Simulation summary

HSE06 on r²SCAN geometries gives an O atom (bonded to 4 In; 3.97 Å from the defect) at an O vacancy holding two H (charge 0; as two H on metals; the missing O was bonded to 3 In; nearest metals In at 2.1 Å, In at 2.2 Å, In at 2.2 Å, In at 3.0 Å and In at 3.4 Å) in amorphous In-Ga-Zn-O (In:Ga:Zn = 4:1:1) (remark: such values missed their lab check; a learned potential made the glass) a NQCC C_Q for ¹⁷O of 2.94 MHz.
r²SCAN gives an O atom (bonded to 1 In and 2 Ga at 1.85 to 2.13 Å) in a-In-Ga-O (cation ratio In:Ga = 1:2) (defect-free, melt-quenched sample 5) (remark: such values missed their lab check; a learned potential made the glass) a NQCC C_Q for ¹⁷O of -5.10 MHz and an asymmetry parameter of the nuclear quadrupole interaction of 0.89.
r²SCAN gives an O atom (bonded to 2 In, 1 Ga and 1 Zn; 2.73 Å from the defect) at interstitial H (charge +1; as a hydroxyl; nearest metals Zn at 2.3 Å, Zn at 2.4 Å, Zn at 2.5 Å, Ga at 2.6 Å and In at 2.9 Å) in amorphous InGaZnO4 quenched at 3 K/ps (remark: such values missed their lab check; a learned potential made the glass; includes a lasting rearrangement of the glass) a NQCC C_Q for ¹⁷O of 3.16 MHz and an asymmetry parameter of the nuclear quadrupole interaction of 0.85.
r²SCAN gives an O atom (bonded to 2 Ga and 1 Zn at 1.82 to 1.91 Å) in a-Ga-Zn-O (cation ratio Ga:Zn = 1:2) (defect-free, melt-quenched sample 7) (remark: such values missed their lab check; a learned potential made the glass) a NQCC C_Q for ¹⁷O of 5.27 MHz and an asymmetry parameter of the nuclear quadrupole interaction of 0.59.
HSE06 on r²SCAN geometries gives an O atom (bonded to 3 In and 1 Zn; 2.58 Å from the defect) at an O vacancy holding one H (charge -1; as H on metal; the missing O was bonded to 1 In, 1 Ga and 2 Zn; nearest metals Zn at 1.6 Å, Ga at 1.7 Å, Zn at 2.0 Å, In at 2.6 Å and Zn at 3.2 Å) in amorphous In-Ga-Zn oxide (In:Ga:Zn = 4:2:3) (remark: such values missed their lab check; a learned potential made the glass; it may ionize in a larger cell; metals trap two of the electrons, and in HSE06 such forms are almost never as stable as charge +1) a NQCC C_Q for ¹⁷O of -2.75 MHz.
r²SCAN gives an O atom (bonded to 2 In and 2 Ga; 3.67 Å from the defect) at interstitial H (charge -1; as H on metal; nearest metals In at 1.8 Å, In at 2.1 Å, In at 2.3 Å, In at 2.8 Å and In at 3.5 Å) in amorphous In-Ga oxide (In:Ga = 3:1) (remark: such values missed their lab check; a learned potential made the glass; usually not the lowest form at this charge) a NQCC C_Q for ¹⁷O of 2.92 MHz and an asymmetry parameter of the nuclear quadrupole interaction of 0.69.
r²SCAN gives an O atom (bonded to 3 Ga; 3.22 Å from the defect) at an O vacancy with one H 2.5 Å away (charge -1; as H on metal; the missing O was bonded to 3 Ga; the metals nearest to the vacant site are Ga at 1.1 Å, Ga at 1.6 Å, Ga at 2.5 Å, Ga at 3.1 Å and Ga at 3.4 Å) in non-crystalline Ga2O3 (remark: such values missed their lab check; a learned potential made the glass; metals trap two of the electrons) a NQCC C_Q for ¹⁷O of 5.94 MHz and an asymmetry parameter of the nuclear quadrupole interaction of 0.12.
r²SCAN predicts that an O atom (bonded to 1 In and 2 Ga; 3.76 Å from the defect) at an O vacancy holding one H (charge +1; as H on metal; the missing O was bonded to 1 In and 2 Ga; nearest metals Ga at 2.1 Å, In at 2.5 Å, Ga at 2.6 Å, Ga at 3.2 Å and Ga at 3.4 Å) in amorphous In-Ga-Zn oxide (In:Ga:Zn = 1:4:1) (remark: such values missed their lab check; a learned potential made the glass) has a NQCC C_Q for ¹⁷O of 5.29 MHz and an asymmetry parameter of the nuclear quadrupole interaction of 0.05.
HSE06 on r²SCAN geometries gives an O atom (bonded to 3 In; 3.63 Å from the defect) at an O vacancy (charge +2; the missing O was bonded to 3 In; nearest metals In at 2.0 Å, In at 2.5 Å, In at 3.4 Å, In at 3.5 Å and In at 3.7 Å) in amorphous In-Zn oxide (In:Zn = 2:1) (remark: such values missed their lab check; a learned potential made the glass) a NQCC C_Q for ¹⁷O of 5.23 MHz.
LAK on r²SCAN geometries predicts that an O atom (bonded to 1 Ga and 3 Zn; to 1 Ga and 2 Zn without the defect; 1.92 Å from the defect) at an O vacancy holding one H (charge -1; as H on metal; the missing O was bonded to 1 Ga and 3 Zn; nearest metals Zn at 1.7 Å, Zn at 1.9 Å, Ga at 2.2 Å, Zn at 2.6 Å and Ga at 3.2 Å) in a-Ga-Zn-O (cation ratio Ga:Zn = 1:1) (remark: such values missed their lab check; a learned potential made the glass; metals trap two of the electrons) has a NQCC C_Q for ¹⁷O of -3.42 MHz.
LAK on r²SCAN geometries gives an O atom (bonded to 4 In; 2.93 Å from the defect) at an O vacancy holding one H (charge +1; as H on metal; the missing O was bonded to 3 In; nearest metals In at 2.1 Å, In at 2.3 Å, In at 2.4 Å, Zn at 3.1 Å and In at 3.8 Å) in amorphous In-Zn oxide (In:Zn = 5:1) (remark: such values missed their lab check; a learned potential made the glass) a NQCC C_Q for ¹⁷O of 3.18 MHz.
HSE06 on r²SCAN geometries predicts that an O atom (bonded to 2 In and 2 Zn; 3.20 Å from the defect) at an O vacancy with one H 2.9 Å away (charge -1; as H on metal; the missing O was bonded to 4 Zn; the metals nearest to the vacant site are Zn at 1.5 Å, Zn at 1.6 Å, Zn at 1.8 Å, Zn at 2.3 Å and Zn at 3.2 Å) in a-In-Zn-O (cation ratio In:Zn = 1:2) (remark: such values missed their lab check; a learned potential made the glass; it may ionize in a larger cell; metals trap two of the electrons, and in HSE06 such forms are almost never as stable as charge +1; the sign means little, as η is near 1) has a NQCC C_Q for ¹⁷O of -2.57 MHz.
HSE06 on r²SCAN geometries gives an O atom (bonded to 2 Ga and 1 Zn; 3.36 Å from the defect) (the lower in coupling of 2 such) at an O vacancy with two H 3.4 and 5.8 Å away (charge +2; as one H on metal and a hydroxyl; the missing O was bonded to 2 Ga and 1 Zn; the metals nearest to the vacant site are Ga at 1.7 Å, Ga at 2.0 Å, Zn at 2.2 Å, Ga at 3.3 Å and Zn at 3.4 Å) in amorphous Ga-Zn oxide (Ga:Zn = 2:1) (remark: such values missed their lab check; a learned potential made the glass; includes a lasting rearrangement of the glass) a NQCC C_Q for ¹⁷O of 4.71 MHz.
HSE06 on r²SCAN geometries gives an O atom (neighbours Ga at 1.86 Å (which has 4 O), Zn at 1.92 Å (4 O), In at 2.16 Å (6 O); 2.36 Å from the defect) at interstitial H (charge -1; as H on metal; nearest metals Zn at 1.6 Å, Ga at 1.8 Å, Zn at 2.9 Å, Ga at 3.0 Å and Ga at 3.3 Å) in amorphous In-Ga-Zn-O (In:Ga:Zn = 1:1:2) (remark: such values missed their lab check; a learned potential made the glass; usually not the lowest form at this charge; includes a lasting rearrangement of the glass) a NQCC C_Q for ¹⁷O of 5.32 MHz and an asymmetry parameter of the nuclear quadrupole interaction of 0.54.
LAK on r²SCAN geometries predicts that an O atom (bonded to 3 Ga; 3.88 Å from the defect) at an O vacancy holding two H (charge +2; as one H on metal and a hydroxyl; the missing O was bonded to 2 In, 1 Ga and 1 Zn; nearest metals Zn at 2.0 Å, In at 2.2 Å, In at 2.3 Å, Ga at 2.5 Å and In at 3.4 Å) in amorphous In-Ga-Zn oxide (In:Ga:Zn = 1:2:1) (remark: such values missed their lab check; a learned potential made the glass) has a NQCC C_Q for ¹⁷O of 3.92 MHz.
HSE06 on r²SCAN geometries gives an O atom (bonded to 3 In and 1 Zn; 2.89 Å from the defect) at an O vacancy with one H 2.5 Å away (charge -1; as H on metal; the missing O was bonded to 1 In and 3 Zn; the metals nearest to the vacant site are Zn at 1.5 Å, Zn at 1.7 Å, In at 2.1 Å, Zn at 2.1 Å and Zn at 3.1 Å) in a-In-Zn-O (cation ratio In:Zn = 1:3) (remark: such values missed their lab check; a learned potential made the glass; it may ionize in a larger cell; metals trap two of the electrons, and in HSE06 such forms are almost never as stable as charge +1) a NQCC C_Q for ¹⁷O of -2.88 MHz.